Computed values

In2Ga2PAs3 in No. 216 | AM05 | calculated bandgap energy 0.00 eV
paramontroseite vanadium dioxide, ε_biax = -0.8% in the (010) plane | HSE06 hybrid DFT | maximum site-projected spin moment 0.812 Bohr magnetons
neon in No. 225 | PET-OMAD-S+D3(BJ) (machine-learned potential) | average volume per atom 20.9 Å3/atom
Pb5S2SeTe2 in No. 107, ε_biax = +2% in the (110) plane | r2SCAN meta-GGA | average volume per atom 32.4 Å3/atom
Ga2In4P5As in No. 156 | evGW@r²SCAN | calculated bandgap energy 1.06 eV
TaMoCo4Al2 in No. 123, ε_biax = +0.75% in the (001) plane | MGGAC | near-Fermi-level density of states (DOS, window half-width ≈ 0.2 eV) 0.300 states/eV per atom | spin polarization near EF 95.18 % | maximum site-projected spin moment 1.308 Bohr magnetons
Pb4GeSe5 in No. 79 | optB88-vdW | CBM effective mass 0.30 m_0
MgHfTe2 in P63/mmc | r²SCAN+rVV10 | calculated bandgap energy 0.00 eV
CaAg2Si2 in No. 139 | r²SCAN+rVV10 | near-Fermi-level density of states (DOS, window half-width ≈ 0.2 eV) 0.265 states/eV per atom
Mg3WN4 in No. 12 | mTASK | CBM effective mass 1.32 m_0
CaMn2Sb2 in No. 164, +3% equibiaxial strain in (0001), other strain components zero | DFT (PBEsol) (remark: not the ground state; doubtful) | E(ε) − E(0) 10.70 meV per atom
InAlS3 in Pm-3m | SevenNet-0 (machine-learned potential) | frequency of the lowest Γ-point optical mode (negative values denote imaginary frequencies) -132.9 cm⁻¹
ZnAuSb in P63mc, -1.5% biaxial strain in the (0001) plane | rMS-RPBEl | near-Fermi-level density of states (DOS, window half-width ≈ 0.2 eV) 0.397 states/eV per atom
diniobium carbide in No. 164, ε_biax = +2.25% in the (10-10) plane | DFT (PBEsol) | average volume per atom 14.1 Å3/atom
Ba5Bi2OSe in No. 123 | HSE06 hybrid DFT | density ρ 5.838 g/cm^3 | mean nearest-neighbour distance 3.138 angstrom | lattice parameter a 5.199 angstrom | cell length c 12.62 angstrom | average of the 6 shortest interatomic distances from the Se site 3.498 angstrom
RuRhCo2Al4 in I4/mmm, -1.5% biaxial strain in the (001) plane | r2SCAN meta-GGA | lattice parameter a 4.060 angstrom | cell length c 11.69 angstrom | density ρ 7.405 g/cm^3 | mean nearest-neighbour distance 2.486 angstrom | minimum first-shell coordination distance d_min of Ru 2.533 angstrom | first-shell Ru bond distance (max.) 2.533 angstrom
Cs3RbIr2Cl2Br10 in Pmm2, at 2 GPa | DFT-LDA (remark: doubtful: the smearing may have much effect on the result) | magnetic moment 0.00 μB per atom
La2TiN2Te2 in No. 139 | DFT-LDA | near-Fermi-level density of states (DOS, window half-width ≈ 0.2 eV) 0.051 states/eV per atom
TiAl2Pt in No. 123 | PET-OMat-S (machine-learned potential) | average volume per atom 15.3 Å3/atom
Ba2Sc2Sn2O in I4/mmm, on the lattice of Ba2Y2Sn2O | OFR2 | spectral reflectance at 589 nm 40.06 % | index of refraction at 589 nm 3.078 | k at 589 nm 1.977 | index of refraction at 193 nm 1.036 | k at 193 nm 1.325
Li2ZnBr2I2 in No. 1 | r2SCAN meta-GGA | average volume per atom 31.2 Å3/atom
Ni2Ge2TeSe in No. 4, at the lattice parameters of Pt2Ge2TeSe | DFT (PBEsol) | near-Fermi-level density of states (DOS, window half-width ≈ 0.4 eV) 0.436 states/eV per atom
Mn6ZnGe in No. 187 | HSE06 hybrid DFT | enthalpy of formation 0.03 eV atom⁻¹
MgHg2Zn3S6 in No. 8 | DFT (PBEsol) | average of the 4 shortest interatomic distances from the S site 2.419 angstrom
Cr4Zn2CO in No. 164 | HSE06 hybrid DFT (remark: not the ground state; doubtful) | near-Fermi-level density of states (DOS, window half-width ≈ 0.2 eV) 0.418 states/eV per atom
HfMn2P2 in No. 139 | SevenNet-0 (machine-learned potential) | elastic constant C44 38.67 GPa | VRH Poisson's ratio 0.398 | polycrystalline longitudinal sound velocity 5.093 km s⁻¹ | polycrystalline shear wave velocity 2.099 km s⁻¹ | θD from elastic constants 300.2 K
La3CoO in Pm-3m | DFT (PBEsol) | enthalpy of formation -0.89 eV atom⁻¹
rock-salt InN in Fm-3m | HSEsol | calculated direct band gap 1.799 eV [lab value: InN (wurtzite, P63mc): band gap 0.7 eV (298 K, approximate)]
C18H10Cl2Sb2 in P21/c | vdW-DF3-opt2 (remark: doubtful: it includes the strain energy of another functional's geometry) | enthalpy of formation 0.11 eV atom⁻¹
KTlBiH in No. 156 | PET-OMat-S (machine-learned potential) | GH 9.09 GPa | isotropic Young's modulus in the Voigt–Reuss–Hill (VRH) scheme 21.91 GPa | elastic constant C11 40.21 GPa | elastic constant C12 14.90 GPa | elastic constant C13 5.33 GPa | elastic constant C33 9.85 GPa
NiAg2Cu5 in No. 47 | EAM (force field) (remark: doubtful: it relaxed to a cell whose proportions differ from the given one's by over 8%) | GH 23.96 GPa | isotropic Young's modulus in the Voigt–Reuss–Hill (VRH) scheme 67.26 GPa | VRH Poisson's ratio 0.404 | polycrystalline longitudinal sound velocity 4.037 km s⁻¹ | polycrystalline shear wave velocity 1.622 km s⁻¹ | θD from elastic constants 229.7 K
AgAlSiO4 in No. 82 | DFT (PBEsol) | incompressibility 86 GPa